First-principles data

Within r2SCAN meta-GGA, a Si dangling bond (backed by three C) with P in place of the Si near the interface of nitrided SiO2 on the polar faces of 4H-SiC (0.7 Å into the 4H-SiC from interface 1, the Si face, (0001), of 4H-SiC against nitrided SiO2) (remark: one site in one model; the same calculation in HSE06 missed its lab check) is found to have a defect level (+1/0) above E$_V$ of 4H-SiC of 0.36 eV.